Calculated properties

According to r²SCAN, the Pd_i defect in rhombohedral BaTiO3 (remark: the spin is unsure; a lower state may be missing) has a local magnetic moment on the Pd atom in charge state +3, within its PAW sphere of 0.25 μB and a local magnetic moment on the Pd atom in charge state +1, within its PAW sphere of 0.61 μB.